Simulation summary

formula; symmetry; functional; resistivity times mean free path, ρλ (mean over directions) [10⁻¹⁶ Ω m²]; resistivity times mean free path, ρλ (in the basal plane) [10⁻¹⁶ Ω m²]; resistivity times mean free path, ρλ (along c) [10⁻¹⁶ Ω m²]; Poisson's ratio (Hill average); longitudinal speed of sound in a polycrystal [km/s]; transverse speed of sound in a polycrystal [km/s]
AgCuSn2; #164; PBEsol; 10.21; 8.992; 14.01; 0.336; 3.816; 1.896
TiAgCuRu; #99; PBEsol; 21.30; 22.35; 19.46; 0.336; 5.221; 2.595
ZrNbCN; #156; PBEsol; 21.62; 29.19; 14.24; 0.262; 8.060; 4.577
ZrVC2; #123; PBEsol; 10.32; 12.38; 7.753; 0.214; 8.876; 5.353
Mo2AsP; #187; r2SCAN; 11.62; 13.28; 9.292; 0.245; 6.894; 4.005
TaSiC2; P-4m2; PBEsol; 10.62; 9.339; 14.66; 0.371; 5.977; 2.709
NiAg3; #187; PBEsol; 9.059; 7.785; 13.46; 0.351; 4.326; 2.070
ZrAgCuAl; #99; PBEsol; 10.25; 10.79; 9.315; 0.346; 4.917; 2.383